DFT results

Crystal, Symmetry, Method, Exfoliation energy per unit area [meV Å⁻²]
AlOCl, Pmmn, optB86b-vdW, 18.0
1T-platinum ditelluride, -, r²SCAN+rVV10, 26.3
rhombohedral yttrium oxychloride, -, optB86b-vdW, 16.3
CdMoO6Se, P21, r²SCAN+rVV10, 34.0
Br2O3Si2, P321, rev-vdW-DF2, 6.5
BiGdI6, R3, r²SCAN+rVV10, 11.4
beta-lead monoxide, Pbcm, r²SCAN+rVV10, 22.4
F11PPb2Sr, P1, r²SCAN+rVV10, 18.5